| formula | symmetry | method | calculated direct gap E<sub>g</sub>,dir with spin-orbit coupling included [eV] |
|---|---|---|---|
| CsTe4 | P21/c | r²SCAN+rVV10 | 0.52 |